Simulation summary

ε-TaN (No. 189) was studied in HSE06, intrinsic part, bands filled at 300 K, where its intrinsic spin Hall conductivity calculated with HSE06 equals -102 ħ/e S/cm.